{"compound": "zinc blende gallium arsenide", "space_group": "F-43m", "system": "B substitutional on As, charge state 0, C_3v symmetry", "method": "r²SCAN", "average distance between the defect B and its 3 neighbouring Ga atoms in a supercell of 64 lattice sites sampled at a single k-point [Å]": 2.087, "net μ_spin [Bohr magnetons]": 0}